Calculated properties

With HSE06+D3(BJ), we obtain for Mo_Si near the interface of monolayer MoS2 capped with amorphous SiO2 (6.9 Å into the amorphous SiO2 from interface 2, at a site bonded to 4 O) (remark: one site in one model; this method missed its lab check) an isotropic HFCC (95Mo) of the atom with the largest spin population, charge state -1 of 21.3 MHz.